Simulation summary

tetragonal TaAs(103) surface (space group I4_1md, tetragonal); RPBE (remark: on the As side of (103), next to Ta); dissociative chemisorption energy of CO2 with fragments on neighbouring sites at the RPBE level -0.73 eV